Relaxed structures from a DFT study of these cases:
- an O vacancy with added H near the interface of amorphous Al2O3 on SnO(001)
- an O vacancy near the interface of amorphous Al2O3 on SnO(001)

They can include metastable forms and reference structures, such as a clean host or a free molecule. Learned potentials proposed many of the starting structures, and made any amorphous part.

A periodic cell (Al50O122Sn48, charge +1, net moment 1 μB), relaxed in r2SCAN+rVV10:
220
Lattice="10.7281 0 0 0 10.7281 0 0 0 28.4067" pbc="T T T"
Sn 7.065 1.971 1.646
Sn 4.497 4.61 1.635
Sn 9.921 4.769 1.624
Sn 7.121 7.375 1.619
Sn 1.721 2.061 1.696
Sn 9.669 10.162 1.652
Sn 1.768 7.479 1.821
Sn 4.253 9.993 1.845
O 8.52 3.387 2.644
O 3.182 6.046 2.718
O 5.63 0.571 2.789
O 0.277 0.79 2.815
O 5.88 5.935 2.764
O 8.562 6.078 2.761
O 5.665 8.616 2.782
O 0.311 8.846 2.793
O 8.361 8.759 2.818
O 2.942 0.666 2.914
O 8.303 0.726 2.922
O 5.837 3.25 2.889
O 3.159 3.346 2.876
O 0.466 3.473 2.894
O 0.521 6.16 2.879
O 2.993 8.697 3.099
Sn 7.218 4.663 3.912
Sn 4.418 1.984 4.026
Sn 9.738 2.11 3.969
Sn 1.838 4.732 4.003
Sn 4.485 7.26 4.003
Sn 9.765 7.445 3.968
Sn 7.021 10.035 3.99
Sn 1.575 10.141 4.067
Sn 7.113 1.908 6.494
Sn 1.74 1.964 6.523
Sn 4.559 4.542 6.505
Sn 9.923 4.688 6.502
Sn 1.815 7.335 6.513
Sn 7.18 7.294 6.528
Sn 4.37 9.892 6.521
Sn 9.722 10.044 6.529
O 8.546 3.312 7.525
O 3.008 0.545 7.628
O 5.698 0.498 7.59
O 3.18 3.228 7.649
O 3.232 5.918 7.56
O 5.928 5.86 7.645
O 0.381 8.716 7.59
O 8.366 0.638 7.73
O 0.321 0.68 7.65
O 5.861 3.177 7.738
O 0.49 3.361 7.71
O 0.561 6.037 7.706
O 8.603 6.002 7.663
O 5.752 8.555 7.657
O 8.433 8.683 7.716
O 3.079 8.585 7.786
Sn 4.44 1.836 8.795
Sn 9.778 1.998 8.811
Sn 1.883 4.642 8.79
Sn 7.255 4.571 8.789
Sn 4.501 7.207 8.807
Sn 9.867 7.357 8.816
Sn 1.688 9.997 8.816
Sn 7.053 9.982 8.843
Sn 4.534 4.489 11.133
Sn 1.899 1.822 11.281
Sn 10.047 4.506 11.302
Sn 1.972 7.302 11.338
Sn 9.695 10.061 11.326
Sn 7.158 7.088 11.377
Sn 4.365 9.808 11.518
Sn 6.806 1.745 11.777
O 3.302 3.214 12.245
O 3.359 5.856 12.323
O 0.47 8.635 12.339
O 2.889 0.323 12.352
O 0.27 0.611 12.417
O 8.748 3.264 12.435
O 6.029 5.426 12.376
O 0.65 3.219 12.519
O 0.709 5.921 12.476
O 8.68 5.927 12.477
O 8.55 8.603 12.553
O 5.761 0.111 12.657
O 8.349 0.556 12.679
O 5.904 8.158 12.725
O 3.166 8.444 12.838
Sn 2.107 4.419 13.444
Sn 9.986 7.276 13.36
Sn 7.374 4.395 13.626
Sn 9.873 1.896 13.656
Sn 1.688 9.986 13.674
Sn 4.504 7.01 13.776
Sn 7.125 9.734 13.786
O 10.613 4.738 15.428
Al 10.576 6.721 15.855
O 1.721 6.328 16.121
Sn 4.639 2.816 16.219
Al 1.468 4.583 16.3
O 3.293 8.864 16.336
O 0.029 8.268 16.652
Al 9.562 4.453 16.798
O 8.971 6.111 16.783
O 2.701 3.513 17.03
Al 2.594 7.502 17.081
O 3.631 1.039 17.242
O 8.572 3.049 17.158
O 8.86 0.07 17.338
O 0.562 1.627 17.279
Al 3.887 10.023 17.435
Al 9.637 1.632 17.642
Al 9.803 9.287 17.596
Al 2.168 1.952 17.741
O 5.77 3.67 17.811
O 0.296 4.682 17.869
O 8.21 8.535 18
O 5.602 9.47 17.963
Al 8.276 6.803 18.223
O 4.037 6.959 18.231
Al 7.306 10.207 18.155
Al 7.338 2.803 18.515
O 6.577 6.494 18.594
O 1.65 7.155 18.625
O 6.617 1.164 18.655
Al 5.47 7.882 18.778
O 2.803 9.687 18.863
Al 5.841 4.925 19.064
Al 0.417 5.888 19.205
O 10.585 9.46 19.222
O 9.099 1.979 19.3
O 9.357 6.153 19.483
O 2.244 1.849 19.558
Al 3.142 6.209 19.598
O 7.191 4.059 19.795
Al 1.442 8.591 19.808
O 1.853 4.99 20.034
O 7.69 10.122 19.963
Al 2.852 0.218 20.084
O 4.535 5.218 20.236
Al 6.354 0.735 20.427
O 5.627 8.317 20.546
Al 9.426 9.807 20.511
O 4.478 0.552 20.651
Al 2.031 3.291 20.66
O 0.445 7.243 20.712
Al 9.803 2.128 20.855
O 2.946 7.41 20.91
O 1.786 9.9 21.095
O 6.192 2.287 21.321
Al 9.318 6.564 21.286
O 8.807 8.342 21.335
O 0.498 2.998 21.385
O 9.94 0.454 21.533
Al 7.095 8.956 21.483
O 3.526 3.178 21.618
Al 7.202 3.858 21.615
O 7.75 5.752 21.838
Al 4.406 7.917 21.824
Al 4.583 1.813 21.933
O 8.775 3.126 21.856
Al 1.359 6.392 22.023
O 6.72 10.633 22.05
Al 4.242 4.832 22.12
O 10.49 5.509 22.265
O 4.881 6.453 22.607
O 2.535 5.242 22.78
Al 2.007 9.384 22.762
Al 10.051 3.85 22.919
O 5.892 4.291 22.927
O 3.78 9.19 22.892
O 6.72 8.191 23.015
Al 6.608 6.302 23.09
O 1.4 7.767 23.192
Al 10.418 0.589 23.305
O 4.292 1.074 23.487
Al 7.277 0.584 23.555
O 1.221 10.579 23.724
O 10.487 2.266 23.796
O 7.159 2.252 24.026
O 8.89 10.686 23.955
O 9.002 4.348 24.281
Al 4.572 9.921 24.326
Al 2.548 4.776 24.545
Al 5.737 3.309 24.638
O 3.889 3.623 24.558
O 6.324 10.348 24.743
O 7.045 6.583 24.775
Al 6.819 8.394 24.845
Al 1.342 7.391 24.921
Al 3.632 1.768 25.053
O 0.949 4.254 25.065
O 5.026 8.346 25.177
O 2.789 6.378 25.331
Al 8.261 2.935 25.38
O 10.556 6.67 25.39
Al 0.382 2.474 25.502
O 1.997 1.799 25.64
Al 9.969 4.98 25.648
O 3.498 10.581 25.569
O 1.337 8.881 25.746
O 5.197 1.988 25.833
O 6.867 3.984 25.836
Al 9.028 10.56 25.776
Al 1.581 10.696 25.804
O 10.598 0.574 25.916
O 8.383 8.829 25.885
Al 4.206 7.164 26.246
O 7.935 1.149 26.264
Al 6.956 5.666 26.297
Al 6.234 0.697 26.373
O 9.751 3.267 26.365
Al 9.477 7.512 26.602
O 8.662 5.928 26.779
O 5.431 6.168 26.907
O 3.317 8.199 27.362
Al 3.792 9.95 27.409
O 5.462 10.404 27.479
Al 1.493 8.644 27.585
O 2.029 10.37 27.632
O 10.558 8.128 27.791

A periodic cell (Al50O122Sn48), relaxed in r2SCAN+rVV10:
220
Lattice="10.7281 0 0 0 10.7281 0 0 0 28.4067" pbc="T T T"
Sn 7.083 1.982 1.649
Sn 4.516 4.619 1.641
Sn 9.94 4.775 1.629
Sn 7.132 7.383 1.623
Sn 1.737 2.07 1.703
Sn 9.675 10.171 1.659
Sn 1.774 7.486 1.823
Sn 4.258 10.007 1.847
O 8.542 3.394 2.64
O 3.196 6.059 2.707
O 5.641 0.582 2.775
O 0.287 0.797 2.809
O 5.896 5.944 2.768
O 8.578 6.088 2.754
O 5.665 8.625 2.768
O 8.362 8.768 2.817
O 0.315 8.85 2.786
O 2.953 0.674 2.916
O 8.313 0.734 2.924
O 5.86 3.26 2.887
O 3.182 3.354 2.872
O 0.488 3.479 2.892
O 0.535 6.165 2.879
O 2.997 8.709 3.085
Sn 7.237 4.673 3.922
Sn 4.437 1.995 4.036
Sn 9.754 2.117 3.979
Sn 1.856 4.74 4.011
Sn 4.493 7.272 4.006
Sn 9.773 7.453 3.976
Sn 7.026 10.046 3.996
Sn 1.583 10.147 4.075
Sn 7.137 1.923 6.533
Sn 1.765 1.965 6.539
Sn 4.593 4.543 6.525
Sn 9.956 4.691 6.522
Sn 1.831 7.331 6.516
Sn 7.188 7.303 6.521
Sn 4.374 9.9 6.531
Sn 9.724 10.062 6.526
O 0.382 8.72 7.549
O 3.016 0.543 7.649
O 5.706 0.515 7.59
O 0.338 0.679 7.634
O 3.219 3.223 7.645
O 8.578 3.325 7.551
O 3.257 5.915 7.552
O 5.957 5.87 7.644
O 8.629 6.018 7.646
O 5.743 8.554 7.619
O 8.384 0.644 7.748
O 0.534 3.367 7.706
O 0.588 6.04 7.715
O 8.437 8.691 7.684
O 5.894 3.196 7.768
O 3.074 8.587 7.778
Sn 4.46 1.839 8.817
Sn 9.808 1.999 8.842
Sn 1.918 4.643 8.812
Sn 7.288 4.602 8.81
Sn 4.515 7.214 8.819
Sn 9.881 7.378 8.807
Sn 1.686 9.991 8.82
Sn 7.062 9.981 8.859
Sn 1.894 1.804 11.319
Sn 4.662 4.411 11.262
Sn 10.032 4.574 11.329
Sn 7.181 7.182 11.409
Sn 2.017 7.256 11.378
Sn 9.663 10.112 11.373
Sn 6.896 1.797 11.526
Sn 4.381 9.792 11.509
O 3.267 3.19 12.276
O 8.804 6.082 12.293
O 0.448 8.638 12.305
O 2.894 0.292 12.386
O 3.41 5.811 12.393
O 5.797 0.224 12.482
O 0.27 0.619 12.46
O 0.635 3.22 12.538
O 8.743 3.349 12.47
O 6.069 5.618 12.486
O 0.771 5.911 12.536
O 8.505 8.706 12.649
O 8.361 0.653 12.706
O 5.836 8.309 12.707
O 3.133 8.402 12.857
Sn 9.979 7.321 13.354
Sn 2.102 4.417 13.455
Sn 7.055 4.07 13.591
Sn 9.875 1.963 13.672
Sn 1.681 9.947 13.675
Sn 4.574 7.014 13.784
Sn 7.064 9.915 13.765
O 10.601 4.76 15.404
Al 10.566 6.714 15.83
O 1.714 6.322 16.116
Sn 4.617 2.829 16.193
Al 1.469 4.572 16.249
O 3.28 8.86 16.342
O 0.018 8.241 16.674
Al 9.537 4.449 16.753
O 8.948 6.105 16.768
O 2.684 3.514 17.046
Al 2.591 7.488 17.067
O 8.562 3.042 17.154
O 8.848 0.065 17.333
O 3.618 1.032 17.257
O 0.557 1.594 17.297
Al 3.874 10.02 17.432
Al 9.629 1.628 17.629
Al 9.79 9.283 17.586
Al 2.159 1.95 17.741
O 5.756 3.667 17.805
O 0.272 4.665 17.845
O 8.196 8.532 17.994
O 5.588 9.467 17.968
Al 7.292 10.204 18.137
Al 8.268 6.797 18.207
O 4.033 6.947 18.23
Al 7.319 2.803 18.493
O 6.608 1.161 18.649
O 6.572 6.491 18.599
O 1.649 7.143 18.624
Al 5.462 7.876 18.77
O 2.792 9.672 18.867
Al 5.83 4.922 19.053
Al 0.405 5.869 19.169
O 10.572 9.46 19.215
O 9.093 1.966 19.294
O 9.351 6.152 19.471
O 2.233 1.842 19.565
Al 3.128 6.2 19.59
O 7.178 4.052 19.787
Al 1.42 8.588 19.791
O 1.836 4.982 20.029
O 7.676 10.116 19.954
Al 2.843 0.21 20.078
O 4.524 5.208 20.232
Al 6.348 0.73 20.415
O 5.614 8.308 20.544
Al 9.411 9.806 20.499
O 4.47 0.543 20.647
Al 2.022 3.284 20.656
O 0.434 7.247 20.707
Al 9.797 2.121 20.843
O 2.936 7.382 20.922
O 1.777 9.889 21.09
O 6.185 2.279 21.317
Al 9.323 6.565 21.27
O 8.798 8.341 21.326
O 0.49 2.99 21.389
O 9.931 0.448 21.527
Al 7.085 8.95 21.472
O 3.518 3.17 21.617
Al 7.197 3.852 21.601
O 8.77 3.118 21.848
O 7.752 5.746 21.83
Al 4.397 7.904 21.821
Al 4.576 1.804 21.926
Al 1.363 6.388 22.003
O 6.714 10.627 22.042
Al 4.239 4.826 22.109
O 10.491 5.504 22.255
O 4.882 6.444 22.606
O 2.533 5.234 22.776
Al 2.001 9.373 22.755
Al 10.05 3.843 22.904
O 5.89 4.282 22.918
O 3.774 9.18 22.888
O 6.72 8.185 23.007
Al 6.612 6.296 23.08
O 1.396 7.757 23.187
Al 10.416 0.581 23.295
Al 7.275 0.574 23.546
O 4.288 1.067 23.482
O 1.216 10.569 23.717
O 10.481 2.256 23.793
O 8.889 10.677 23.949
O 7.159 2.241 24.017
O 9.004 4.34 24.271
Al 4.568 9.913 24.322
Al 2.548 4.768 24.538
Al 5.736 3.3 24.627
O 3.887 3.613 24.555
O 6.322 10.339 24.733
O 7.047 6.576 24.765
Al 6.817 8.387 24.835
Al 1.341 7.383 24.914
Al 3.632 1.757 25.05
O 0.951 4.244 25.063
O 5.024 8.336 25.166
O 2.788 6.369 25.326
Al 8.262 2.927 25.367
O 10.555 6.661 25.382
Al 0.381 2.463 25.497
O 1.995 1.79 25.635
Al 9.97 4.97 25.64
O 3.499 10.575 25.567
O 1.342 8.87 25.743
O 5.199 1.979 25.825
O 6.868 3.976 25.822
Al 9.03 10.55 25.77
Al 1.583 10.685 25.805
O 10.599 0.563 25.913
O 8.381 8.82 25.875
Al 4.205 7.158 26.239
O 7.936 1.14 26.253
Al 6.956 5.657 26.286
Al 6.236 0.688 26.364
O 9.749 3.257 26.355
Al 9.475 7.502 26.595
O 8.661 5.917 26.768
O 5.429 6.157 26.89
O 3.321 8.192 27.359
Al 3.795 9.943 27.425
O 5.469 10.388 27.465
Al 1.495 8.632 27.589
O 2.028 10.36 27.628
O 10.556 8.122 27.777

A periodic cell (Al50HO122Sn48, charge +3), relaxed in r2SCAN+rVV10:
221
Lattice="10.7281 0 0 0 10.7281 0 0 0 28.4067" pbc="T T T"
Sn 7.066 1.972 1.612
Sn 4.497 4.651 1.604
Sn 9.93 4.769 1.585
Sn 7.135 7.386 1.586
Sn 9.699 10.157 1.619
Sn 1.728 2.083 1.664
Sn 1.792 7.505 1.816
Sn 4.274 10.024 1.828
O 8.52 3.38 2.615
O 3.198 6.084 2.731
O 8.571 6.066 2.738
O 5.644 0.593 2.811
O 0.298 0.798 2.799
O 5.887 5.963 2.759
O 5.7 8.643 2.771
O 8.393 8.749 2.795
O 0.336 8.861 2.811
O 2.959 0.716 2.906
O 8.318 0.72 2.888
O 5.837 3.273 2.853
O 3.155 3.392 2.853
O 0.461 3.481 2.89
O 0.533 6.171 2.856
O 3.019 8.735 3.108
Sn 9.741 2.109 3.924
Sn 7.228 4.667 3.866
Sn 9.78 7.44 3.93
Sn 4.42 2.024 3.99
Sn 1.839 4.754 3.97
Sn 4.512 7.294 3.979
Sn 7.051 10.037 3.954
Sn 1.601 10.174 4.04
Sn 7.117 1.91 6.435
Sn 4.544 4.622 6.426
Sn 9.902 4.655 6.43
Sn 7.208 7.28 6.44
Sn 1.84 7.384 6.432
Sn 4.437 9.99 6.449
Sn 1.742 2.015 6.461
Sn 9.794 10.025 6.463
O 8.524 3.265 7.503
O 3.224 6.008 7.535
O 0.367 0.683 7.628
O 3.06 0.654 7.579
O 3.15 3.332 7.598
O 5.918 5.917 7.623
O 0.557 6.048 7.616
O 8.6 5.957 7.622
O 5.834 8.619 7.584
O 0.44 8.72 7.616
O 5.74 0.544 7.662
O 8.408 0.59 7.657
O 5.832 3.228 7.658
O 0.457 3.37 7.719
O 8.501 8.634 7.657
O 3.144 8.687 7.679
Sn 4.432 1.936 8.725
Sn 9.784 1.976 8.739
Sn 7.231 4.577 8.723
Sn 1.869 4.707 8.709
Sn 4.526 7.3 8.723
Sn 9.896 7.322 8.732
Sn 7.125 9.948 8.736
Sn 1.768 10.043 8.746
Sn 4.385 4.585 11.028
Sn 1.846 1.861 11.189
Sn 9.936 4.39 11.242
Sn 7.364 7.234 11.213
Sn 10.003 9.979 11.235
Sn 2.055 7.389 11.292
Sn 7.187 1.505 11.381
Sn 4.413 10.023 11.373
O 3.1 3.37 12.084
O 3.024 0.516 12.282
O 0.692 5.929 12.331
O 3.448 6.007 12.347
O 8.711 8.471 12.335
O 0.439 0.613 12.414
O 5.971 0.12 12.52
O 8.577 0.38 12.496
O 8.499 3.066 12.493
O 0.456 3.238 12.55
O 8.583 5.811 12.48
O 0.625 8.651 12.456
O 5.791 4.152 12.715
O 6.109 7.952 12.711
O 3.339 8.653 12.753
H 5.188 3.661 13.298
Sn 10.074 7.218 13.333
Sn 1.981 4.486 13.423
Sn 9.909 1.789 13.657
Sn 7.269 9.667 13.667
Sn 1.891 10.13 13.688
Sn 7.623 4.444 13.803
Sn 4.475 7.228 13.812
O 10.605 4.702 15.488
Al 10.559 6.719 15.904
O 1.704 6.324 16.155
Sn 4.628 2.794 16.323
Al 1.422 4.595 16.435
O 3.274 8.868 16.355
O 10.711 8.312 16.587
O 8.97 6.118 16.811
Al 9.545 4.452 16.875
O 2.684 3.503 17.041
Al 2.583 7.507 17.126
O 8.548 3.049 17.188
O 3.62 1.048 17.256
O 0.533 1.666 17.275
O 8.843 0.072 17.361
Al 3.877 10.022 17.471
Al 9.79 9.285 17.62
Al 9.616 1.629 17.683
Al 2.139 1.942 17.774
O 5.743 3.656 17.868
O 0.278 4.696 17.933
O 8.197 8.534 18.016
O 5.591 9.465 17.974
Al 7.296 10.205 18.203
Al 8.256 6.808 18.262
O 4.013 6.964 18.25
Al 7.338 2.792 18.582
O 6.556 6.489 18.604
O 1.611 7.173 18.637
O 6.599 1.159 18.686
Al 5.455 7.882 18.81
O 2.788 9.706 18.884
Al 5.832 4.926 19.115
O 10.575 9.444 19.241
O 9.075 1.991 19.332
Al 0.404 5.911 19.281
O 9.335 6.158 19.516
O 2.222 1.853 19.577
Al 3.137 6.214 19.637
O 7.188 4.068 19.83
Al 1.451 8.584 19.857
O 1.852 4.993 20.044
O 7.688 10.123 19.995
Al 2.832 0.224 20.124
O 4.526 5.232 20.27
Al 6.333 0.735 20.467
Al 9.425 9.8 20.545
O 5.624 8.324 20.567
O 4.458 0.561 20.678
Al 2.013 3.299 20.69
O 0.441 7.23 20.745
Al 9.782 2.133 20.894
O 2.942 7.462 20.896
O 1.762 9.909 21.125
O 6.173 2.296 21.344
Al 9.271 6.559 21.329
O 0.476 3.012 21.402
O 8.796 8.34 21.369
Al 7.085 8.962 21.52
O 9.928 0.457 21.558
O 3.508 3.187 21.642
Al 7.179 3.863 21.662
Al 4.393 7.935 21.847
O 8.753 3.129 21.891
O 7.711 5.756 21.869
Al 4.564 1.825 21.964
Al 1.306 6.39 22.09
O 6.703 10.639 22.078
Al 4.216 4.838 22.164
O 10.447 5.513 22.302
O 4.846 6.465 22.633
O 2.502 5.25 22.806
Al 1.989 9.396 22.797
O 3.761 9.203 22.913
Al 10.019 3.853 22.965
O 5.865 4.302 22.961
O 6.692 8.197 23.044
Al 6.572 6.309 23.126
O 1.378 7.779 23.225
Al 10.397 0.595 23.337
O 4.272 1.083 23.512
Al 7.255 0.598 23.586
O 10.466 2.273 23.823
O 1.201 10.591 23.756
O 8.867 10.695 23.981
O 7.133 2.265 24.058
O 8.969 4.356 24.32
Al 4.555 9.934 24.345
O 3.864 3.635 24.578
Al 2.52 4.784 24.578
Al 5.712 3.321 24.676
O 7.016 6.592 24.808
O 6.303 10.359 24.77
Al 6.798 8.404 24.878
Al 1.32 7.401 24.957
Al 3.606 1.782 25.074
O 0.918 4.265 25.086
O 5.003 8.36 25.206
Al 8.233 2.945 25.421
O 2.767 6.386 25.361
O 10.534 6.68 25.423
Al 0.356 2.485 25.532
O 3.472 10.588 25.585
O 1.973 1.812 25.666
Al 9.943 4.991 25.682
O 1.303 8.896 25.773
Al 9.003 10.572 25.802
Al 1.552 10.712 25.82
O 10.572 0.587 25.945
O 5.167 1.998 25.862
O 6.839 3.994 25.877
O 8.363 8.841 25.92
O 7.91 1.161 26.296
Al 6.934 5.678 26.331
Al 4.188 7.172 26.272
Al 6.209 0.709 26.394
O 9.728 3.278 26.401
Al 9.459 7.524 26.634
O 8.639 5.941 26.817
O 5.414 6.189 26.953
O 3.292 8.213 27.382
Al 3.768 9.961 27.391
O 5.436 10.419 27.507
Al 1.472 8.663 27.6
O 2.011 10.386 27.656
O 10.544 8.127 27.835

A periodic cell (Al50HO122Sn48, charge +3), relaxed in r2SCAN+rVV10:
221
Lattice="10.7281 0 0 0 10.7281 0 0 0 28.4067" pbc="T T T"
Sn 7.075 1.995 1.621
Sn 4.509 4.608 1.611
Sn 9.942 4.765 1.598
Sn 7.128 7.409 1.595
Sn 9.686 10.149 1.628
Sn 1.736 2.026 1.675
Sn 1.785 7.444 1.816
Sn 4.265 9.98 1.834
O 8.536 3.413 2.653
O 3.197 6.011 2.737
O 5.889 5.961 2.737
O 8.573 6.101 2.72
O 5.642 0.593 2.766
O 0.293 0.757 2.818
O 5.685 8.639 2.818
O 0.321 8.818 2.792
O 8.374 8.781 2.83
O 2.955 0.641 2.93
O 8.316 0.751 2.896
O 3.174 3.318 2.86
O 5.855 3.274 2.895
O 0.48 3.439 2.881
O 0.533 6.129 2.894
O 3.002 8.661 3.116
Sn 9.753 2.102 3.936
Sn 7.234 4.696 3.875
Sn 9.773 7.436 3.94
Sn 4.433 1.977 3.995
Sn 1.854 4.698 3.979
Sn 4.501 7.249 3.99
Sn 1.586 10.111 4.048
Sn 7.035 10.066 3.963
Sn 7.119 1.972 6.411
Sn 4.561 4.559 6.449
Sn 9.941 4.69 6.445
Sn 1.752 1.933 6.463
Sn 1.829 7.294 6.489
Sn 7.191 7.354 6.497
Sn 4.391 9.889 6.482
Sn 9.753 10.02 6.483
O 5.726 0.543 7.522
O 8.559 3.35 7.522
O 3.029 0.516 7.603
O 0.338 0.637 7.634
O 8.383 0.681 7.64
O 3.182 3.204 7.613
O 3.24 5.888 7.577
O 5.927 5.926 7.598
O 8.611 6.046 7.598
O 0.397 8.672 7.6
O 5.869 3.228 7.718
O 0.494 3.314 7.686
O 0.57 5.991 7.703
O 5.779 8.624 7.728
O 3.099 8.551 7.777
O 8.441 8.735 7.762
Sn 4.449 1.849 8.726
Sn 9.786 1.996 8.728
Sn 7.265 4.627 8.725
Sn 1.895 4.599 8.756
Sn 4.516 7.201 8.782
Sn 9.88 7.328 8.792
Sn 1.711 9.967 8.765
Sn 7.077 10.07 8.754
Sn 4.65 4.551 11.073
Sn 1.758 1.691 11.158
Sn 9.753 9.951 11.226
Sn 6.976 1.555 11.316
Sn 10.059 4.502 11.251
Sn 7.186 7.181 11.333
Sn 1.958 7.253 11.277
Sn 4.359 9.809 11.418
O 2.928 0.366 12.326
O 0.283 0.595 12.289
O 6.094 5.438 12.347
O 3.345 5.758 12.266
O 0.476 8.629 12.314
O 5.795 0.224 12.439
O 3.529 3.12 12.36
O 0.716 3.213 12.418
O 8.684 3.295 12.442
O 8.397 0.533 12.48
O 0.689 5.92 12.461
O 8.702 5.977 12.467
O 8.551 8.602 12.541
H 3.903 2.3 12.726
O 5.863 8.232 12.656
O 3.142 8.423 12.764
Sn 10.016 7.304 13.387
Sn 2.058 4.444 13.474
Sn 9.844 1.849 13.57
Sn 7.542 4.615 13.63
Sn 1.736 9.96 13.649
Sn 4.484 7.04 13.735
Sn 7.103 9.826 13.686
O 10.625 4.704 15.482
Al 10.579 6.716 15.909
O 1.722 6.314 16.154
Sn 4.646 2.795 16.31
O 3.278 8.866 16.342
Al 1.433 4.588 16.45
O 0.017 8.293 16.63
O 8.974 6.11 16.803
Al 9.554 4.447 16.859
O 2.7 3.503 17.053
Al 2.584 7.511 17.123
O 3.624 1.038 17.25
O 8.56 3.042 17.176
O 0.544 1.673 17.263
O 8.861 0.067 17.359
Al 3.885 10.015 17.462
Al 9.803 9.28 17.63
Al 9.629 1.627 17.679
Al 2.152 1.938 17.77
O 5.76 3.657 17.858
O 0.28 4.694 17.931
O 8.206 8.53 18.007
O 5.599 9.461 17.972
O 4.02 6.967 18.249
Al 7.305 10.202 18.195
Al 8.264 6.802 18.255
Al 7.348 2.79 18.572
O 6.564 6.487 18.602
O 1.623 7.163 18.641
O 6.611 1.156 18.68
Al 5.461 7.879 18.809
O 2.795 9.694 18.879
Al 5.841 4.923 19.109
O 9.087 1.991 19.327
Al 0.408 5.906 19.28
O 10.582 9.444 19.25
O 9.34 6.156 19.513
O 2.228 1.844 19.574
Al 3.142 6.21 19.632
O 7.196 4.063 19.827
Al 1.454 8.579 19.855
O 1.856 4.987 20.045
O 7.693 10.117 19.989
Al 2.842 0.215 20.117
O 4.532 5.226 20.264
Al 6.343 0.73 20.461
Al 9.427 9.798 20.549
O 5.627 8.318 20.567
O 4.468 0.554 20.672
Al 2.021 3.291 20.687
O 0.443 7.227 20.743
Al 9.79 2.129 20.892
O 2.944 7.445 20.904
O 1.774 9.902 21.122
O 6.182 2.29 21.341
Al 9.28 6.556 21.327
O 0.485 3.005 21.401
O 8.799 8.336 21.37
Al 7.088 8.955 21.52
O 9.932 0.454 21.558
O 3.516 3.18 21.637
Al 7.186 3.857 21.657
Al 4.397 7.925 21.847
O 8.76 3.125 21.889
O 7.719 5.751 21.868
Al 4.572 1.817 21.959
Al 1.32 6.386 22.081
O 6.712 10.634 22.075
Al 4.223 4.831 22.159
O 10.458 5.508 22.299
O 4.854 6.457 22.633
O 2.51 5.242 22.805
Al 1.996 9.39 22.795
O 3.767 9.194 22.913
Al 10.026 3.85 22.963
O 5.873 4.294 22.958
O 6.696 8.191 23.045
Al 6.58 6.302 23.125
O 1.384 7.772 23.221
Al 10.402 0.592 23.337
O 4.279 1.075 23.509
Al 7.261 0.591 23.584
O 10.472 2.27 23.823
O 1.207 10.585 23.754
O 8.873 10.69 23.981
O 7.141 2.258 24.058
O 8.977 4.352 24.319
Al 4.561 9.927 24.343
O 3.87 3.628 24.576
Al 2.527 4.777 24.575
Al 5.719 3.314 24.672
O 7.021 6.586 24.808
O 6.309 10.353 24.772
Al 6.804 8.398 24.878
Al 1.325 7.393 24.952
Al 3.612 1.776 25.07
O 0.926 4.26 25.089
O 5.009 8.355 25.211
Al 8.239 2.94 25.42
O 2.774 6.38 25.358
O 10.54 6.674 25.426
Al 0.363 2.481 25.531
O 3.477 10.581 25.583
O 1.979 1.805 25.664
Al 9.949 4.985 25.683
O 1.307 8.889 25.768
Al 9.008 10.567 25.802
Al 1.557 10.706 25.815
O 10.577 0.581 25.943
O 5.172 1.992 25.859
O 6.844 3.988 25.875
O 8.368 8.835 25.92
O 7.915 1.154 26.299
Al 6.939 5.672 26.331
Al 4.193 7.164 26.272
Al 6.212 0.703 26.395
O 9.734 3.272 26.401
Al 9.464 7.519 26.635
O 8.644 5.937 26.82
O 5.42 6.183 26.956
O 3.294 8.204 27.382
Al 3.771 9.953 27.386
O 5.433 10.425 27.516
Al 1.476 8.655 27.591
O 2.015 10.377 27.654
O 10.549 8.126 27.836
